K2ZrTiO5 [Cmc21] | r2SCAN shifted to the HSE06 gap | threshold energy for direct absorption of 1 per micrometer: 5.35 eV | computed blueshift of the absorption onset from the bandgap: 0.03 eV | threshold energy for direct absorption of 10 per micrometer: 5.58 eV | absorption coefficient at 589 nm from direct transitions: 0.00 per μm | ideal PCE at 0.5 μm absorber thickness (direct transitions only): 0.0 %
CsYNiCl6 [P312] | r2SCAN+U+rVV10 shifted to the HSE06 gap | threshold energy for direct absorption of 1 per micrometer: 4.99 eV | computed blueshift of the absorption onset from the bandgap: 0.33 eV | threshold energy for direct absorption of 10 per micrometer: 5.06 eV | absorption coefficient at 589 nm from direct transitions: 0.00 per μm | ideal PCE at 0.5 μm absorber thickness (direct transitions only): 0.0 %